DFT results

Crystal, Case, Functional, Remark, Onset energy of the oxygen K-edge NEXAFS spectrum at the 0.25 Mb level [eV], "E_centroid (O K-edge XAS, 528–548 eV) [eV]", Location of the 1st of 2 maxima in the O K-edge absorption cross-section [eV], Energy of the 2nd of 2 maxima in the oxygen K-edge X-ray absorption spectrum [eV]
amorphous form of InGaZnO4, "O atom (neighbours Ga at 1.91 Å (which has 5 O), Zn at 2.01 Å (4 O), In at 2.17 Å (5 O), In at 2.21 Å (5 O); 2.6 Å from the defect) at an O vacancy (charge +2; the missing O was bonded to 2 In, 1 Ga and 1 Zn; nearest metals In at 2.3 Å, Zn at 2.4 Å, In at 2.5 Å, Ga at 2.8 Å and Zn at 3.3 Å), 1 eV broadening, energies calibrated against the measured ZnO peak", LAK with a full core hole on r2SCAN geometries, such values missed their lab check; a learned potential made the glass, 532.30, 538.39, 535.3, 539.0